DFT results

We ran PBE0-D3(BJ)//ωB97X-D3(BJ) on the reactant complex of the gas-phase reaction Hf(MeCp)2(CH3)2 + SiF(OH)(OSiH3)2 → Hf(OSiF(OSiH3)2)(MeCp)(CH3)2 + MeCpH (singlet; second reactant: a molecular model of a silanol beside a fluoride; surface modeled: silica; MeCpH: 1-methylcyclopentadiene) (remark: not checked against measurements) and found that its relative enthalpy ΔH at 298 K (isolated reactants taken as zero) is -34.2 kJ/mol.

When the reactant complex of the gas-phase protolysis Ru(acac)2(CO)2 + CH3CH(CH3)OH → Ru(CH3CH(CH3)O)(acac)(CO)2 + Hacac (singlet; Hacac: acetylacetone (enol), acac: acetylacetonate) is calculated with PBE0-D3(BJ)//ωB97X-D3(BJ) (remark: not checked against measurements), the relative enthalpy ΔH at 298 K (isolated reactants taken as zero) is -32.4 kJ/mol.

We ran ωB97M-V//ωB97X-D3(BJ) on the reactant complex of the gas-phase addition WO2Cl2 + SiCl(CH3)3 → WO(Si(CH3)3(O))Cl3 (singlet) (remark: not checked against measurements) and found that its relative enthalpy ΔH at 298 K (isolated reactants taken as zero) is -21.1 kJ/mol.

We ran ωB97M-V//ωB97X-D3(BJ) on the pre-reactive complex for gas-phase ligand exchange between RuF5 and TiCl4 to form RuClF4 and TiCl3F (quartet) (remark: not checked against measurements) and found that its relative enthalpy ΔH at 298 K (isolated reactants taken as zero) is -9.9 kJ/mol.

When an intermediate of the gas-phase ligand exchange NiH(tmeda)Cl + BH3 → NiH2(tmeda) + BH2Cl (triplet, with both the old and the new bonds; tmeda: tetramethylethylenediamine) is calculated with PW6B95-D3(BJ)//ωB97X-D3(BJ) (remark: not checked against measurements; a ground state's spin is unsure), the relative enthalpy ΔH at 298 K (isolated reactants taken as zero) is -98.8 kJ/mol.

We ran PBE0-D3(BJ)//ωB97X-D3(BJ) on the reactant complex of the gas-phase protolysis Pt(CH3)(cod)(OH) + H2O → Pt(cod)(OH)2 + CH4 (singlet; cod: 1,5-cyclooctadiene) (remark: not checked against measurements) and found that its relative enthalpy ΔH at 298 K (isolated reactants taken as zero) is -39.3 kJ/mol.

When the pre-reactive complex for gas-phase ligand exchange between TiHI3 and AlH3 to form TiH2I2 and AlH2I (singlet) is calculated with PBE0-D3(BJ)//ωB97X-D3(BJ) (remark: not checked against measurements), the relative enthalpy ΔH at 298 K (isolated reactants taken as zero) is -157.3 kJ/mol.

We ran ωB97M-V//ωB97X-D3(BJ) on the reactant complex of the gas-phase reaction Hf(CH3O)(MeCp)2(CH3) + Si(O)(OSiH3)2 → Hf(OSi(OSiH3)2(cyclo[C(CH3)CHCHCHCH]))(CH3O)(MeCp)(CH3) (singlet; second reactant: a molecular model of a silanone, which is an Si=O; surface modeled: silica) (remark: not checked against measurements) and found that its relative enthalpy ΔH at 298 K (isolated reactants taken as zero) is -35.0 kJ/mol.

When the post-reaction complex of the ligand exchange Ga(CH3)3 + BBr3 → Ga(CH3)2Br + BBr2CH3 in the gas phase (singlet) is calculated with ωB97M-V//ωB97X-D3(BJ) (remark: not checked against measurements), the relative enthalpy ΔH at 298 K (isolated reactants taken as zero) is -149.7 kJ/mol.

We ran ωB97M-V//ωB97X-D3(BJ) on the reactant complex of the gas-phase ligand exchange Ga(C2H5)2(CH3) + Al(CH3)3 → Ga(C2H5)(CH3)2 + Al(C2H5)(CH3)2 (singlet) (remark: not checked against measurements) and found that its relative enthalpy ΔH at 298 K (isolated reactants taken as zero) is -62.7 kJ/mol.

When the reactant complex of the gas-phase ligand exchange Hf(CH3O)4 + Zn(C2H5)2 → Hf(C2H5)(CH3O)3 + Zn(C2H5)(CH3O) (singlet) is calculated with ωB97M-V//ωB97X-D3(BJ) (remark: not checked against measurements), the relative enthalpy ΔH at 298 K (isolated reactants taken as zero) is -43.6 kJ/mol.

When the post-reaction complex of the ligand exchange WBr5 + GeH4 → WHBr4 + GeH3Br in the gas phase (doublet) is calculated with ωB97M-V//ωB97X-D3(BJ) (remark: not checked against measurements; strong spin-orbit coupling is left out), the relative enthalpy ΔH at 298 K (isolated reactants taken as zero) is -28.4 kJ/mol.

We ran ωB97M-V//ωB97X-D3(BJ) on the pre-reaction complex of the gas-phase protolysis Ti(CH3)Cl3 + HN(CH3)2 → Ti(N(CH3)2)Cl3 + CH4 (singlet) (remark: not checked against measurements) and found that its relative enthalpy ΔH at 298 K (isolated reactants taken as zero) is -72.5 kJ/mol.

When the product complex of the gas-phase abstraction InCl3 + GeH3 → InCl2 + GeH3Cl (doublet) is calculated with ωB97M-V//ωB97X-D3(BJ) (remark: not checked against measurements), the relative enthalpy ΔH at 298 K (isolated reactants taken as zero) is -86.8 kJ/mol.

We ran r2SCAN-D4//ωB97X-D3(BJ) on an intermediate of the gas-phase reaction Ru(C2H5)Cp(CO)2 + C6H5OH → Ru(OC6H5)Cp(CO)2 + C2H6 (singlet, in which the incoming O or N is bound to a CO's carbon; second reactant: a molecular model of a phenolic hydroxyl; surface modeled: an oxidised carbon mask, or a resist) (remark: not checked against measurements) and found that its relative enthalpy ΔH at 298 K (isolated reactants taken as zero) is 73.9 kJ/mol.

We ran ωB97M-V//ωB97X-D3(BJ) on the reactant complex of the gas-phase reaction CoCp2 + Si(OH)3(Si(OH)3) → Co(Si(OH)3)Cp + Si(OH)3(cyclo[CHCHCHCHCH]) (doublet; second reactant: a molecular model of an oxygen vacancy, which is an Si-Si bond; surface modeled: silica) (remark: not checked against measurements) and found that its relative enthalpy ΔH at 298 K (isolated reactants taken as zero) is -27.0 kJ/mol.

We ran PBE0-D3(BJ)//ωB97X-D3(BJ) on the reactant complex of the gas-phase abstraction Ru(EtCp)(dmpd) + F → Ru(cyclo[C(CHCH3)CHCHCHCH])(dmpd) + HF (doublet; dmpd: 2,4-dimethylpentadienyl) (remark: not checked against measurements) and found that its relative enthalpy ΔH at 298 K (isolated reactants taken as zero) is -229.9 kJ/mol.

We ran r2SCAN-D4//ωB97X-D3(BJ) on the product-complex minimum on the gas-phase potential energy surface for the protolysis HfF3I + HI → HfF2I2 + HF (singlet) (remark: not checked against measurements) and found that its relative enthalpy ΔH at 298 K (isolated reactants taken as zero) is 6.0 kJ/mol.

When the reactant complex of the gas-phase oxidative addition WCp2 + Cl2 → WCp2Cl2 (triplet) is calculated with PW6B95-D3(BJ)//ωB97X-D3(BJ) (remark: not checked against measurements; strong spin-orbit coupling is left out), the relative enthalpy ΔH at 298 K (isolated reactants taken as zero) is -10.3 kJ/mol.

When the product complex of the gas-phase protolysis Ru(MeCp)2 + N2H4 → Ru(NH2NH)(MeCp) + MeCpH (singlet; MeCpH: 1-methylcyclopentadiene) is calculated with r2SCAN-D4//ωB97X-D3(BJ) (remark: not checked against measurements), the relative enthalpy ΔH at 298 K (isolated reactants taken as zero) is 89.6 kJ/mol.

When an intermediate in the gas-phase exchange of ligands between WBr5 and TiCl4 to give WBr4Cl and TiBrCl3 (doublet, with both the old and the new bonds) is calculated with PBE0-D3(BJ)//ωB97X-D3(BJ) (remark: not checked against measurements; strong spin-orbit coupling is left out), the relative enthalpy ΔH at 298 K (isolated reactants taken as zero) is -29.9 kJ/mol.

When the product complex of the gas-phase protolysis Nb((CH3)3CN)(N(CH3)2)3 + (CH3)2NNH2 → Nb(CH3N(CH3)NH)((CH3)3CN)(N(CH3)2)2 + HN(CH3)2 (singlet) is calculated with r2SCAN-D4//ωB97X-D3(BJ) (remark: not checked against measurements), the relative enthalpy ΔH at 298 K (isolated reactants taken as zero) is -59.8 kJ/mol.

We ran r2SCAN-D4//ωB97X-D3(BJ) on the pre-reaction complex for the gas-phase abstraction reaction Al(CH3)3 + CF3 → Al(CH2)(CH3)2 + CHF3 (doublet) (remark: not checked against measurements) and found that its relative enthalpy ΔH at 298 K (isolated reactants taken as zero) is -18.8 kJ/mol.

When the pre-reactive complex for gas-phase ligand exchange between ZrHF3 and AlH3 to form ZrH2F2 and AlH2F (singlet) is calculated with PBE0-D3(BJ)//ωB97X-D3(BJ) (remark: not checked against measurements), the relative enthalpy ΔH at 298 K (isolated reactants taken as zero) is -146.3 kJ/mol.

We ran r2SCAN-D4//ωB97X-D3(BJ) on the product complex of the gas-phase abstraction Ti(CH3CH(CH3)O)4 + OH → Ti(CH3CH(CH2)O)(CH3CH(CH3)O)3 + H2O (doublet) (remark: not checked against measurements) and found that its relative enthalpy ΔH at 298 K (isolated reactants taken as zero) is -97.4 kJ/mol.

We ran PW6B95-D3(BJ)//ωB97X-D3(BJ) on the reactant complex of the gas-phase protolysis Ta(CH3O)5 + HCOOH → Ta(CH3O)4(HCOO) + CH3OH (singlet) (remark: not checked against measurements) and found that its relative enthalpy ΔH at 298 K (isolated reactants taken as zero) is -34.5 kJ/mol.

We ran PW6B95-D3(BJ)//ωB97X-D3(BJ) (ωB97X-V for some structures) on the prereaction complex for gas-phase formation of Re(NH2NH)Cl4 and HCl from ReCl5 and N2H4 by protonolysis (triplet) (remark: not checked against measurements; strong spin-orbit coupling is left out) and found that its relative enthalpy ΔH at 298 K (isolated reactants taken as zero) is -123.4 kJ/mol.

We ran ωB97M-V//ωB97X-D3(BJ) on the pre-reactive complex for gas-phase ligand exchange between TaH2I3 and AlH3 to form TaH3I2 and AlH2I (singlet) (remark: not checked against measurements) and found that its relative enthalpy ΔH at 298 K (isolated reactants taken as zero) is -133.6 kJ/mol.

When the product complex of the gas-phase ligand exchange SiCl3CH2CH3 + Zn(C2H5)2 → SiCl2(CH2CH3)2 + Zn(C2H5)Cl (singlet) is calculated with PBE0-D3(BJ)//ωB97X-D3(BJ) (remark: not checked against measurements), the relative enthalpy ΔH at 298 K (isolated reactants taken as zero) is -114.1 kJ/mol.

When the product complex of the gas-phase abstraction Co(tmeda)Cl2 + NH2 → Co(CH3N(CH2)CH2CH2N(CH3)CH3)Cl2 + NH3 (triplet; tmeda: tetramethylethylenediamine) is calculated with ωB97M-V//ωB97X-D3(BJ) (remark: not checked against measurements; spin-contaminated), the relative enthalpy ΔH at 298 K (isolated reactants taken as zero) is -127.1 kJ/mol.

When the exit-channel complex of the gas-phase ligand exchange HfI4 + Al(N(CH3)2)3 → Hf(N(CH3)2)I3 + Al(N(CH3)2)2I (singlet) is calculated with ωB97M-V//ωB97X-D3(BJ) (remark: not checked against measurements), the relative enthalpy ΔH at 298 K (isolated reactants taken as zero) is -193.9 kJ/mol.

When the prereaction complex for gas-phase formation of PtF2(CO)2 and HCl from PtClF(CO)2 and HF by protonolysis (singlet) is calculated with PW6B95-D3(BJ)//ωB97X-D3(BJ) (remark: not checked against measurements), the relative enthalpy ΔH at 298 K (isolated reactants taken as zero) is -40.0 kJ/mol.